Sc2RuPt (P4/mmm), +3% biaxial strain in the (100) plane, other dimensions held by SOGGA -> lowest Γ-point phonon frequency excluding acoustic modes (imaginary reported as negative) 115.6 1/cm
PdMoTa4 (P4/mmm, #123) by r2SCAN+SOC -> computed band-gap energy 0.00 eV
Zn2MgSrHF7 (Amm2, #38) by PBEsol -> atomic volume 12.8 Å^3/atom
ordered ZrPtSe3.5Te0.5 (P3m1, #156) by rVV10 -> lowest Γ-point phonon frequency excluding acoustic modes (imaginary reported as negative) 19.86 1/cm